DFT-r2SCAN gives Hf3Ti5Zn2 [Amm2, orthorhombic] (remark: doubtful: it relaxed to a cell whose proportions differ from the given one's by over 8%) an atomic volume of 18.2 A^3/atom.
DFT-HSE06 gives CrIr7 [Fm-3m, cubic] (under biaxial strain of +1.5% in the (111) plane) an atomic volume of 14.2 A^3/atom.
DFT-r2SCAN gives HfTi5 [Amm2, orthorhombic] an atomic volume of 18.2 A^3/atom.
GFN1-xTB (tight binding) gives HgPb3Te4 [P-43m, cubic] an atomic volume of 41.7 A^3/atom.
DFT-PBEsol predicts that AlMoO2 [R-3m, rhombohedral] (at 12 gigapascals) has an atomic volume of 10.3 A^3/atom.
PET-OMat-S (machine-learned potential) predicts that Ba2NiAg3Si2 [P3m1] has an atomic volume of 24.4 A^3/atom.
DFT-HSE06 predicts that GeHfN2O [Cc, monoclinic] (under biaxial strain of -1.5% in the (001) plane) has an atomic volume of 16.7 A^3/atom.
DFT-PBEsol gives CaGaIrSn [Cmc21, orthorhombic] (at 2 gigapascals) an atomic volume of 19.7 A^3/atom.
MACE-MPA-0 (machine-learned potential) gives Ni3AuCu2Bi2 [Amm2] an atomic volume of 16.5 A^3/atom.
optB88-vdW predicts that Br2HK [I4/mcm, tetragonal] has an atomic volume of 26.2 A^3/atom.
r2SCAN+D3(BJ) gives Br2Ca3Fe2O5 [I4/mmm, tetragonal] (under biaxial strain of -4.5% in the (001) plane) an atomic volume of 14.9 A^3/atom.
r2SCAN+SOC predicts that InSb2Zn2 [I4/mmm, tetragonal] has an atomic volume of 25.4 A^3/atom.